Simulation summary

V_C near the interface of SiO2 on the polar faces of 4H-SiC, model 3, SiC side of interface 1 between Si-face 4H-SiC(0001) and SiO2, depth 3.8 Å, site with bonds to 4 Si
functional: TASK
remark: one site in one model; the same calculation in HSE06 missed its lab check
effective correlation energy U_eff at charge state +1: 0.18 eV
effective correlation energy U_eff at charge state 0: 1.26 eV
effective correlation energy U_eff at charge state -1: -0.07 eV

gallium phosphide [F-43m], P-site S at the P core of the 90° Lomer dislocation, Burgers vector 1/2⟨110⟩, line along ⟨110⟩, glide plane (001), core structure: 5/7 ring, one defect per 15.4 Å of line
functional: r²SCAN
remark: not checked against measurements; includes the potential of a charged line, which depends on the cell; the crystal between the cell's cores is strongly sheared
(+1/-1) transition level above the bulk valence band maximum for the defect at the dislocation core: 1.03 eV

A-lanthanum oxide, diffusion of interstitial S, path: the lowest for long-range travel within one plane, charge +2
functional: r²SCAN
remark: a rival form or path lies close; not checked against measurements
E_m(ΔV/V_0 = -1.5%, hydrostatic strain): 1.458 eV
E_m(ΔV/V_0 = +1.5%, hydrostatic strain): 1.250 eV
hopping barrier for (001) biaxial strain of -2%: 1.311 eV
hopping barrier for (001) biaxial strain of +2%: 1.340 eV
lowest migration barrier over all orientations with uniaxial stress along [100] giving -1% strain: 1.401 eV
lowest migration barrier over all orientations with uniaxial stress along [100] giving +1% strain: 1.305 eV

dissociation of adsorbed H2O2 to adsorbed OOH and H on Mo(110) with 2.3 preadsorbed acetylacetonate ligands per nm², 1.75 nm² cell, acac: acetylacetonate
functional: RPBE//rev-vdW-DF2
remark: the layer has a lower arrangement that the search missed; only an estimate, as no saddle converged; a reactant or product has no intact minimum; the clean surface's cell may differ in width; the clean surface's value is doubtful
ΔE_TS relative to the clean surface (gas-phase reference for both): 0.71 eV

atomic I adsorbed on Ni-terminated δ-Ni2Si(100) (axes b < a < c) precovered with 15.3 Si per nm², A = 1.05 nm²
functional: r2SCAN+rVV10//rev-vdW-DF2
remark: the same calculation in rev-vdW-DF2 missed its lab check on clean surfaces
E_ads (negative if bound): -2.50 eV
ΔE_ads relative to the clean surface (positive = weaker adsorption): 0.74 eV

m-hafnium oxide, Ta(Hf)-C(O) complex, charge 0, spin 1/2, on the O site with 4 Hf at a mean 2.20 Å, about C1 symmetry, nucleus: O with 3 Hf at 2.13 to 2.29 Å and 1 Ta at 2.26 Å, 2.62 Å from the atom with the most spin
functional: r2SCAN on HSE06 geometries
remark: this charge is never the stable one; in a test radical the isotropic part was over 25% off the all-electron value
isotropic part of the ¹⁷O hyperfine tensor: -17.4 MHz
uniaxial hyperfine constant b of the oxygen-17 nucleus (A∥ = a + 2b): -5.08 MHz

wurtzite gallium nitride, Rh(Ga), charge +1, spin 1/2, about C1 symmetry, nucleus: Ga with 4 N at 1.93 to 1.98 Å, 3.25 Å from the atom with the most spin
functional: HSE06
⁶⁹Ga nuclear quadrupole coupling eQV_zz/h: 12.9 MHz
asymmetry parameter η: 0.23
spin density integrated over the atom's Voronoi cell: 0.007 electrons
s-orbital spin population in the atom's PAW sphere: 0.002 electrons
PAW-sphere p spin population of the atom: 0.003 electrons
d contribution to the site's PAW-sphere spin magnetisation: 0.002 electrons

zinc-blende GeSi, Ir(Si), ordered model, q = +1, n_def = 1×10²⁰ cm⁻³, without phonon-carrier scattering
functional: r2SCAN + T-matrix and Boltzmann transport
remark: this method missed its lab check on dopants that give free carriers; the real, disordered material conducts heat much less well
mean rate of pure mass-difference scattering of phonons by defects at 0.5 THz: 0.053 ns⁻¹
mean rate of pure mass-difference scattering of phonons by defects at 1 THz: 1.2 ns⁻¹
mean rate of pure mass-difference scattering of phonons by defects at 1.5 THz: 13 ns⁻¹
mean rate of pure mass-difference scattering of phonons by defects at 2 THz: 170 ns⁻¹
mean rate of pure mass-difference scattering of phonons by defects at 3 THz: 56 ns⁻¹
mean rate of pure mass-difference scattering of phonons by defects at 4 THz: 38 ns⁻¹

wurtzite zinc oxide, Sn(Zn)-N(O) complex, charge +1, Cs symmetry, local vibrational mode: the only one found about its light atoms, mainly a stretch of Sn-N
functional: r²SCAN
remark: its lab check passed, but had no case like this
harmonic vibrational frequency: 719 cm⁻¹
harmonic LVM frequency (defect nitrogen as ¹⁵N instead of ¹⁴N): 697 cm⁻¹

an N dangling bond (backed by two Si) with Se in place of the N near the interface of Si3N4 on the polar faces of Al0.25Ga0.75N, 1.8 Å into the amorphous Si3N4 from interface 2, the N face, (000-1), of Al0.25Ga0.75N against Si3N4
functional: HSE06
remark: one site in one model
net spin magnetic moment in charge state +2: 0.00 Bohr magnetons
shortest bond distance from the Se atom, to a neighbouring N, charge state +2: 2.001 Å
IAO charge of the Se atom, charge state +2: 0.20 e

free-standing ZrO2 slab (parent phase: polar orthorhombic Pca21, orientation: (100), cation layers: 6), polar c axis, 1 O replaced with F (2 F per O) on each face of a 26 Å² surface cell
functional: r2SCAN+rVV10
remark: not checked against measurements; the bare film is only metastable
ΔE per O → 2 F exchange vs. the bare slab (HF in, H2O out, negative if favorable): -2.725 eV
shift in bulk-based ionization potential from the bare-slab value (averaged over both surfaces): 0.41 eV

gaseous SiMeI2, name: diiodo(methyl)silicon
functional: binary-encounter-Bethe (BEB) theory on G0W0 levels//ωB97X-D3(BJ)
remark: this method missed its lab check
peak electron-impact TICS: 18.0 Å²

Ga grain-boundary diffusion in fcc Rh along the Σ5 (310)[001] symmetric tilt boundary
functional: PBEsol
remark: the same calculation in r2SCAN missed its lab check
Ga_Rh–V_Rh pair migration barrier along [001]: 0.97 eV
Ga_Rh–V_Rh pair migration barrier along [1-30]: 1.08 eV
E_m^[1-30] (Ga interstitial/interstitialcy): 1.01 eV

F-covered monoclinic ZrO2(-111), 18.0 F atoms/nm², reaction ZrH4* → Zr vacancy + ZrH4(g) at a top Zr atom (originally bonded to 6 F; already out on the surface, 6.4 Å from its lattice site), rebuilt surface structure, A_cell = 1.33 nm²
functional: r2SCAN+rVV10
remark: not checked against measurements; includes a rearrangement of the surface; the surface has many rebuilt forms, and lower ones may exist; the surface is metastable, as it has a lower form
energy change on desorption of the etch product: 4.32 eV

tin disulfide [P-3m1], (10-10) cleavage, 1T polytype, split across a 1.06 Å interplanar gap, sulfur exposed on both sides
functional: r2SCAN+rVV10
decohesion energy without relaxation at a separation of 0.15 Å beyond the equilibrium interplanar spacing: 0.059 J m⁻²
decohesion energy without relaxation at a separation of 0.3 Å beyond the equilibrium interplanar spacing: 0.197 J m⁻²
decohesion energy without relaxation at a separation of 0.45 Å beyond the equilibrium interplanar spacing: 0.373 J m⁻²
decohesion energy without relaxation at a separation of 0.51 Å beyond the equilibrium interplanar spacing: 0.447 J m⁻²
decohesion energy without relaxation at a separation of 0.6 Å beyond the equilibrium interplanar spacing: 0.558 J m⁻²
decohesion energy without relaxation at a separation of 0.8 Å beyond the equilibrium interplanar spacing: 0.789 J m⁻²

α-MoO3(010) following HCl adsorption on the bare surface to θ = 1.5 nm⁻², cell area 1.29 nm²
functional: rev-vdW-DF2//r2SCAN+rVV10
remark: the slab may be too thin
change in the vacuum level from the unmodified surface, with potentials aligned deep in the slab: -0.01 eV

phosphosilicate glass with one P to eight Si (modelled as Si32P4O74), reaction P=O + H2 → P(H)-OH of one molecule with one P=O bond, lowest found in a search over such bonds
functional: rev-vdW-DF2 on r2SCAN+rVV10 geometries
remark: barely checked against measurements; the glass is a bond-switching model; probably about 0.2 eV too low, to judge by coupled cluster on molecules
energy of the transition state with respect to the separated reactants (free molecule and glass): 1.55 eV

CuCl in its bulk form [F-43m], etch reaction CuCl(s) + Hacnac(g) → Cu(acnac)(g) + HCl(g) (acnac = 4-iminopent-2-en-2-olate)
functional: rev-vdW-DF2//r2SCAN+rVV10
remark: only r2SCAN+rVV10 has a lab check's verdict
total reaction energy per atom removed: 2.23 eV

amorphous In-Ga-Zn-O (In:Ga:Zn = 1:3:6), O atom (bonded to 1 In, 1 Ga and 2 Zn; 3.85 Å from the defect) at interstitial H (charge -1; as a hydroxyl; nearest metals Zn at 2.3 Å, Zn at 2.5 Å, Ga at 2.6 Å, Ga at 2.6 Å and Zn at 2.7 Å)
functional: r²SCAN
remark: such values missed their lab check; a learned potential made the glass; it may ionize in a larger cell; metals trap two of the electrons, and in HSE06 such forms are almost never as stable as charge +1
NQCC C_Q for ¹⁷O: 2.57 MHz
electric field gradient asymmetry parameter: 0.79

α-AlF3 (01-12) surface with one additional AlF3 unit on it, ligand transfer F* + NbCl5 → Cl* + NbFCl4, which hands Cl to the added Al atom (originally bonded to 5 F), cell area 1.92 nm²
functional: rev-vdW-DF2//r2SCAN+rVV10
remark: r2SCAN+rVV10 missed its lab check on barriers; a higher saddle may lie on the way; a lower path may exist; a more strongly bound state lies off this path; the barrier may be largely the molecule's release from another site
overall barrier height with desorption, max(E_j − E_i) for state j after state i: 1.56 eV

polar orthorhombic (Pca21) HfO2 with Mg on 6.25% of the cation sites and Nb on 12.5% of the cation sites, stress-free, one quasi-random Hf26Nb4Mg2O64 cell, single domain, axis 1 the long one and 3 along the polarization as counted from fluorite
functional: PBEsol
remark: not checked against measurements
piezoelectric stress coefficient e33: -1.39 C/m2
piezoelectric stress coefficient e31: -2.07 C/m2
piezoelectric stress coefficient e32: -1.60 C/m2
piezoelectric stress coefficient e15: -0.27 C/m2
piezoelectric stress coefficient e24: 0.69 C/m2

diamond-cubic germanium [Fd-3m], C(Ge)-Al(Ge) complex, energetically preferred configuration in each charge state
functional: DD-r2SCAN
isotropic elastic dipole in charge state -1 with the Fermi level at the VBM (positive for lattice expansion): -12.0 eV

SiHCl3* → SiHCl2* + Cl* on the Si-terminated TaSi2(10-12) surface with 7.9 CH3O/nm² preadsorbed, A = 1.53 nm²
functional: rev-vdW-DF2
remark: this method missed its lab check on clean surfaces' barriers; the surface itself rearranges; the layer rearranges into a lower form than its reference; an adsorbed state may be short-lived; the layer has a lower arrangement that the search missed; counts from the reactant's rearranged layer; the top may be too high, as its layer is in a higher form than the reactant's; the search may have missed a lower arrangement of the layer; may include a further rebuilding of the surface; the barrier may be too low, as DFT didn't follow the whole path
activation barrier relative to the adsorbed reactant: 0.88 eV

gas-phase conversion of Rh(CH2CHCH2)(CO)2 to Rh(CH3S)(CO)2 via protonolysis by CH3SH with release of CH3CHCH2
functional: transition-state theory with Eckart tunneling on PBE0-D3(BJ)//ωB97X-D3(BJ)
remark: the same calculation in ωB97M-V missed its lab check on rates
log₁₀ of the second-order rate constant (cm³ molecule⁻¹ s⁻¹) in the infinite-pressure limit at 100 °C: -17.5
log₁₀ of the second-order rate constant (cm³ molecule⁻¹ s⁻¹) in the infinite-pressure limit at 200 °C: -16.9
log₁₀ of the second-order rate constant (cm³ molecule⁻¹ s⁻¹) in the infinite-pressure limit at 300 °C: -16.5
log₁₀ of the second-order rate constant (cm³ molecule⁻¹ s⁻¹) in the infinite-pressure limit at 400 °C: -16.2